DFT results

## isolated Fe⁰–Hg⁰ atom pair, lowest-lying state found, central collision (b = 0), energy in the centre-of-mass frame
scalar-relativistic CCSD(T) results
remark: not checked against measurements; less sure, as one determinant describes the pair poorly
closest-approach distance at 1 eV: 2.313 Å
closest-approach distance at 3 eV: 2.020 Å
closest-approach distance at 10 eV: 1.714 Å
closest-approach distance at 30 eV: 1.438 Å
closest-approach distance at 100 eV: 1.131 Å

## gaseous Ru(CO)2(NH3)⁻, doublet, anion of: amminedicarbonylruthenium
ωB97X-D3(BJ) results
net atomic charge of ruthenium in the Hirshfeld scheme: -0.30 e
net charge on each carbonyl ligand from Hirshfeld population analysis: -0.41 e
Hirshfeld ligand charge q(NH₃): 0.12 e
Hirshfeld spin population ρ_spin(Ru): 0.68
lowest spin population on any one carbonyl ligand from Hirshfeld analysis: 0.07
highest spin population of a single coordinated CO from Hirshfeld analysis: 0.18

## Mo (110), bare, (benzene)(1,3-cyclohexadiene)ruthenium adsorbed, 1.12 nm² supercell
transition-state theory on r²SCAN+rVV10 results
remark: crowded by its periodic images; the adsorbed molecule has a nearly broken bond
Arrhenius activation energy of molecular desorption at 250 °C: 5.28 eV
lg(A/s⁻¹) for desorption of the undissociated molecule, T = 250 °C: 19.5
log10(k_des/s⁻¹) for molecular desorption at 150 °C: -43.4
log10(k_des/s⁻¹) for molecular desorption at 250 °C: -31.4
log10(k_des/s⁻¹) for molecular desorption at 350 °C: -23.2
log10(k_des/s⁻¹) for molecular desorption at 450 °C: -17.4

## amorphous mixed oxide of indium, gallium and zinc in the atomic proportions 3:2:1, Ga atom (neighbours O at 1.80, 1.80 and 1.87 Å; nearest metal In at 2.99 Å; 2.08 Å from the defect) at an O vacancy (charge +1; the missing O was bonded to 1 In and 2 Ga; nearest metals Ga at 1.8 Å, Ga at 2.1 Å, In at 2.6 Å, Ga at 3.3 Å and Zn at 3.6 Å)
LAK on r²SCAN geometries results
remark: not checked against measurements; a learned potential made the glass; it may ionize in a larger cell; the isotropic part lacks core polarization; this form is never the stable one in HSE06
isotropic ⁶⁹Ga hyperfine interaction A_iso: 335 MHz
smallest-magnitude ⁶⁹Ga A-tensor principal value: 314 MHz
gallium-69 principal hyperfine parameter A of intermediate magnitude: 316 MHz
principal ⁶⁹Ga HFCC (largest in magnitude): 375 MHz

## the gas-phase dissociation TaCl5(C2H4) → TaCl4(C2H4) + Cl
ωB97M-V//ωB97X-D3(BJ) results
remark: not checked against measurements
BDE at 0 K: 3.39 eV

## a 5-layer stack of WS2 in AbA BcB CbC BaB AbA stacking, sites lettered from the bottom, anions in capitals
r²SCAN+rVV10 results
remark: not checked against measurements
VB edge position at Γ relative to E_vac on the upper side: -5.362 eV
share of the VBM partial charge density in layer 1 from the bottom: 3 %
share of the VBM partial charge density in layer 2 from the bottom: 16 %
share of the VBM partial charge density in layer 3 from the bottom: 35 %
share of the VBM partial charge density in layer 4 from the bottom: 36 %
share of the VBM partial charge density in layer 5 from the bottom: 10 %

## Sc4C3 [I-43d]
RPBE//rev-vdW-DF2 results
remark: not checked against measurements
Gibbs formation energy at 200 °C, harmonic phonons: -0.482 eV atom⁻¹
Gibbs formation energy at 300 °C, harmonic phonons: -0.481 eV atom⁻¹
Gibbs formation energy at 400 °C, harmonic phonons: -0.479 eV atom⁻¹

## LaGa6 [P4/nbm], at the r2SCAN equilibrium geometry
HSE06 + Boltzmann transport with a constant mean free path results
remark: the same calculation in r2SCAN missed its lab check; so anisotropic that a polycrystal's value can lie far from the mean
apparent carrier density 1/(e·abs(⟨RH⟩)) at 295 K: 0.568 ×10²² cm⁻³
Hall-effect mobility at 295 K per nm of carrier mean free path: 3.54 cm²/Vs

## β-Ga2O3 [C2/m], C on O's site next to C on O's site, charge -1, spin 1/2, on the O site with 3 Ga at a mean 1.87 Å and the O site with 3 Ga at a mean 1.87 Å, about C2h symmetry, nucleus: Ga with 3 O at 1.85 to 1.87 Å and 1 C at 1.99 Å, 1.99 Å from the atom with the most spin, mean of 4 alike
HSE results
remark: the isotropic part lacks core polarization
A_iso(⁶⁹Ga): 532 MHz
axial hyperfine coupling constant b of ⁶⁹Ga (with A∥ = a + 2b): 29.2 MHz

## In/InSe monolayer with one upper-face Se monovacancy (one In atom, no substrate), adsorption site on approach from below
r²SCAN+rVV10 results
remark: this method missed its lab check
height relative to the layer mid-plane (negative below): -4.84 Å

## a free-standing (011) film of 3 cation layers cut from non-polar orthorhombic (Pbcn) ZrO2, indexed on a 5.0 × 5.6 × 5.2 Å cell, bare
r²SCAN on r²SCAN+rVV10 geometries results
remark: not checked against measurements
ΔE_bulk of the parent phase relative to the m-phase (P21/c): 125.9 meV per cation

## Si(100)(2×1)-F, one F atop each dimer atom, etch step (*Si)2(*SiF)Si• + CF4(g) → (*Si)2(*SiF)SiF + CF3(g) (the dangling bond taking F from CF4), 1.18 nm² surface cell
HSE06-D3(BJ)//r²SCAN+rVV10 with a CCSD(T) cluster correction results
remark: not checked against measurements
E_ads before reaction (negative = bound): -0.15 eV
ΔE (separated reactants → separated products): -0.11 eV
reaction energy from the separated reactants to the adsorbed products, before desorption: -0.28 eV
desorption energy of the volatile product: 0.17 eV

## wurtzite GaN co-doped with Be (16.7% of cation sites) and Sn (16.7% of cation sites), zero stress, one Ga32Be8Sn8N48 special quasirandom structure (SQS)
GGA-PBEsol results
remark: not checked against measurements
square of the thickness-mode electromechanical coupling factor kt: 1.9 %

## one Sn atom filling a single Nb vacancy 1.2 Å beneath the Si-terminated (10-12) facet of NbSi2, Sn shifts off the site during geometry optimization
rev-vdW-DF2 results
remark: this method missed its lab check on pure metals
impurity formation energy E_form for Sn in place of Nb, relative to the elemental solids α-Sn and Nb: 1.55 eV
segregation energy ΔE_seg referenced to a like site 4.1 Å beneath the surface (negative values favour this site): -2.96 eV

## Pca2_1 HfO2 (111) slab in vacuum (5 cation layers), polar axis [001], adsorbed species: OH⁻ (positive face) and H⁺ (negative face), 1 each per 45 Å²
r²SCAN+rVV10 results
remark: not checked against measurements
tensile (+) or compressive (−) surface stress along the cell's 7.11 Å axis: 5.52 N/m
surface stress in the in-plane direction orthogonal to the 7.11 Å edge of the surface cell (positive values tensile): 2.99 N/m
magnitude of the shear component of the surface stress along the 7.11 Å axis: 0.07 N/m

## germanium-doped P6₃mc ZnO with 2.08% substitution on the zinc sublattice (8.8×10²⁰ dopant atoms/cm³), periodic charge-neutral doping, pristine r2SCAN lattice constants
r²SCAN results
remark: not checked against measurements
mean normal strain (εxx + εyy + εzz)/3 on freeing the cell: 0.208 %
lattice strain Δc/c₀ at zero stress: 0.377 %
lattice strain perpendicular to the c axis upon cell relaxation: 0.124 %
linear lattice strain per unit dopant concentration: 2.36 Å³
calculated Eg(strained) − Eg(unstrained) for the dopant-induced lattice strain alone: -0.012 eV

## isolated Cu adatom on W(110) whose top layer contains Zn at a fraction of 1/4
transition-state theory on PBEsol with r²SCAN+rVV10's prefactor results
remark: not checked against measurements; the added element's arrangement is assumed; the prefactor is assumed, and may be tenfold off
rate constant kex(25 °C) per path for exchange with a surface atom: 7.0 s⁻¹
rate constant kex(100 °C) per path for exchange with a surface atom: 1300 s⁻¹
rate constant kex(250 °C) per path for exchange with a surface atom: 520000 s⁻¹
rate constant kex(400 °C) per path for exchange with a surface atom: 1.4e+07 s⁻¹

## the gas-phase reaction RhF6 → RhF5 + F
a collision-limit estimate on r²SCAN-D4//PBE0-D3(BJ) with Lindemann falloff results
remark: not checked against measurements
log10(k_max / s⁻¹) at 300 °C in 100 Pa N2, with k_max an upper bound on the rate constant: -6.3

## dissociation of adsorbed SiH2SiH2 into 2 adsorbed SiH2 on the Si-terminated Mo5Si3(110) surface
harmonic transition-state theory on r²SCAN+rVV10//rev-vdW-DF2 results
remark: the same calculation in rev-vdW-DF2 missed its lab check on barriers; the saddle has no imaginary mode on a rigid slab
decadic logarithm of the forward rate coefficient in s⁻¹ at 200 °C: 10.5
decadic logarithm of the forward rate coefficient in s⁻¹ at 300 °C: 10.8
decadic logarithm of the forward rate coefficient in s⁻¹ at 400 °C: 11.1
log10 of the reverse rate constant in s⁻¹ at 300 °C, per site at unit coverages: 9.9

## bare RuAl (110) substrate, surface Ru atom (bonded to H, 6 Al and 4 Ru, and to S of the adsorbate; 0.2 Å above the adsorbate-free surface's top heavy atom) beside reacted EtSH (split into C2H5S (on Ru) and H (on Ru)), at a coverage of 1.00/nm²
PBEsol ΔSCF on r²SCAN+rVV10 geometries results
remark: its lab check passed, but had no case like this; its calibration, in a metal, may not carry over; other products may be lower
BE(Ru 3d5/2) relative to the Fermi edge with single-line experimental calibration: 279.09 eV

## isolated Ca⁰–Mo⁰ atom pair, lowest potential curve found, separated-atom asymptote set to zero
scalar-relativistic ωB97M-V results
remark: not checked against measurements
interaction energy at a separation of 0.6 Å: 856.1 eV
interaction energy at a separation of 0.7 Å: 517.7 eV
interaction energy at a separation of 0.8 Å: 311.8 eV
interaction energy at a separation of 0.9 Å: 189.8 eV
interaction energy at a separation of 1 Å: 120.7 eV
interaction energy at a separation of 1.1 Å: 78.03 eV

## gas-phase electron-impact dissociative ionization e + RhF2(NH2) → RhF2⁺ + NH2 + 2e
CCSD(T)//ωB97X-D3(BJ) results
remark: not checked against measurements; a ground state's spin is unsure
thermodynamic threshold energy at 0 K: 12.72 eV

## one added water molecule (whole or as two hydroxyls) in amorphous In-Ga-Zn oxide (In:Ga:Zn = 2:1:3), at a site beside a void where it rests at charge 0 as two hydroxyls, with O bonded to Zn at 2.03 Å, Zn at 2.23 Å, In at 2.27 Å, and O bonded to Ga at 1.89 Å, Zn at 1.99 Å, Zn at 2.20 Å, Fermi level at the conduction band minimum, against water vapour
r²SCAN results
remark: a learned potential made the glass; not checked against measurements, and a related check on crystals missed; without dispersion; one site in one model; includes a lasting rearrangement of the glass
energy of formation for charge state 0: -1.43 eV

## Mg-doped monoclinic Hf0.5Zr0.5O2 (P21/c) with Mg on 3.12% of cation sites and charge-compensating vacancies on 1.56% of O sites, coherent with the (111) plane of the polar phase at 0% biaxial strain, in its own most stable orientation, one SQS supercell (Zr16Hf15MgO63)
r²SCAN+rVV10 results
remark: the monoclinic phase is strongly distorted
ECN of Mg: 5.2
average bond length of Mg: 2.107 Å
ECN of Hf: 6.2
average bond length of Hf: 2.115 Å
ECN of Zr: 6.2
average bond length of Zr: 2.127 Å